| formula | space group | case | functional | result | measured |
|---|---|---|---|---|---|
| MnCoGe2 | P21/m | - | r2SCAN | density 7.12 g/cm³; energy above competing phases 129 meV/atom; cohesive energy 3.98 eV/atom; states at Fermi level 0.35 per eV per atom | - |
| SrNbWO6 | P4mm | - | r2SCAN | density 6.33 g/cm³; energy above competing phases 47 meV/atom; cohesive energy 6.53 eV/atom; states at Fermi level 0.18 per eV per atom | - |
| 1T-HfTe2 | P-3m1 | - | r²SCAN+D4 | density 7.62 g/cm³; energy above competing phases -133 meV/atom; states at Fermi level 0.10 per eV per atom | - |
| YSbSe4 | No. 11 | - | r²SCAN+rVV10 | density 5.42 g/cm³; energy above competing phases 34 meV/atom; cohesive energy 4.01 eV/atom | - |
| Al2Si | No. 63 | - | r2SCAN | density 2.58 g/cm³; energy above competing phases 29 meV/atom; cohesive energy 3.92 eV/atom; states at Fermi level 0.24 per eV per atom | - |
| CrAsS | Pmn21 | - | r2SCAN | density 4.92 g/cm³; cohesive energy 3.69 eV/atom | - |
| Ti3PtP2 | No. 25 | - | r²SCAN+rVV10 | density 7.73 g/cm³; energy above competing phases 91 meV/atom; cohesive energy 5.81 eV/atom; states at Fermi level 0.52 per eV per atom | - |
| alpha-Bi2O2(SeO3) | - | no spin | r²SCAN+rVV10 | density 7.61 g/cm³; cohesive energy 4.01 eV/atom | - |
| SrNi4Si | No. 51 | - | r2SCAN | density 6.85 g/cm³; energy above competing phases 50 meV/atom; cohesive energy 4.47 eV/atom; states at Fermi level 0.38 per eV per atom | - |
| Cu2NiWO5 | No. 5 | - | r²SCAN+U | density 6.59 g/cm³; energy above competing phases 120 meV/atom | - |
| Mo3PN4 | No. 156 | - | r²SCAN+rVV10 | density 7.44 g/cm³; energy above competing phases 28 meV/atom; cohesive energy 5.70 eV/atom; states at Fermi level 0.24 per eV per atom | - |
| CsRbAu2 | Fm-3m | - | r2SCAN | density 6.89 g/cm³; energy above competing phases 19 meV/atom; cohesive energy 2.39 eV/atom | - |
| Cu4OI2 | No. 121 | - | r²SCAN+rVV10 | density 6.06 g/cm³; energy above competing phases 44 meV/atom; cohesive energy 3.48 eV/atom | - |
| Pd3B2 | No. 31 | no spin | r2SCAN | density 9.12 g/cm³; cohesive energy 5.13 eV/atom; states at Fermi level 0.24 per eV per atom | - |
| HfFeZn2 | No. 160 | - | r2SCAN | density 10.03 g/cm³; energy above competing phases 48 meV/atom; cohesive energy 3.67 eV/atom; states at Fermi level 0.42 per eV per atom | - |
| Nb4VSe8 | No. 194 | - | r²SCAN+rVV10 | density 6.60 g/cm³; cohesive energy 5.23 eV/atom; states at Fermi level 0.388 per eV per atom | - |
| V2SiO4 | Fd-3m | - | r²SCAN+U | density 4.61 g/cm³ | - |
| TiRu2O6 | No. 60 | - | r2SCAN | density 6.15 g/cm³; energy above competing phases 73 meV/atom; cohesive energy 5.64 eV/atom | - |
| Zn2NiO3 | P-3m1 | - | r²SCAN+U | density 6.89 g/cm³; energy above competing phases 76 meV/atom | - |
| AgCu2AsO4 | No. 114 | - | r²SCAN+rVV10 | density 6.08 g/cm³; energy above competing phases 97 meV/atom; cohesive energy 4.05 eV/atom | - |
| CaBi2ZrS6 | No. 15 | - | r2SCAN | density 4.50 g/cm³; energy above competing phases 12 meV/atom; cohesive energy 4.24 eV/atom | - |
| SrTa3O4 | No. 40 | - | r2SCAN | density 10.26 g/cm³; energy above competing phases 82 meV/atom; cohesive energy 7.12 eV/atom; states at Fermi level 0.13 per eV per atom | - |
| Ag3Al | No. 221 | no spin | r2SCAN | density 8.74 g/cm³; cohesive energy 3.07 eV/atom; states at Fermi level 0.279 per eV per atom | Ag3Al (Mn type (cP20), P4332): density 8.7 g/cm³ |
| AuBO2 | P1 | - | r2SCAN | density 9.36 g/cm³; energy above competing phases 53 meV/atom; cohesive energy 5.39 eV/atom; states at Fermi level 0.12 per eV per atom | - |
| AgAuBr3 | No. 12 | - | r²SCAN+rVV10 | density 6.15 g/cm³; energy above competing phases 62 meV/atom; cohesive energy 2.52 eV/atom | - |
| CaMnSiO5 | No. 15 | - | r2SCAN | density 3.90 g/cm³; energy above competing phases 2 meV/atom; cohesive energy 5.83 eV/atom | - |
| Pd2CoSi | Pnma | - | r2SCAN | density 9.07 g/cm³; energy above competing phases 174 meV/atom; cohesive energy 4.74 eV/atom; states at Fermi level 0.35 per eV per atom | - |
| KTmAgO2 | No. 11 | - | r2SCAN | density 7.17 g/cm³; energy above competing phases 81 meV/atom; states at Fermi level 0.06 per eV per atom | - |
| CsRuO4(O2)Cl | No. 2 | - | r2SCAN | density 2.68 g/cm³; energy above competing phases 49 meV/atom; cohesive energy 3.68 eV/atom | - |
| CdTh3Pa2Te4 | P4/mmm | no spin | r²SCAN+rVV10 | density 10.88 g/cm³; cohesive energy 5.18 eV/atom; states at Fermi level 1.002 per eV per atom | - |
| WTeO6 | No. 74 | - | r2SCAN | density 5.18 g/cm³; energy above competing phases 27 meV/atom; cohesive energy 5.01 eV/atom | - |
| V3Cr5Ag2 | No. 99 | - | r2SCAN | density 7.39 g/cm³; energy above competing phases 111 meV/atom; cohesive energy 3.61 eV/atom; states at Fermi level 0.36 per eV per atom | - |